[DFT-r2SCAN] CdPb₃Te₄(112̄0) slab (space group R3̄m), d_slab = 9.0 Å: electron affinity (EA) = 3.83 eV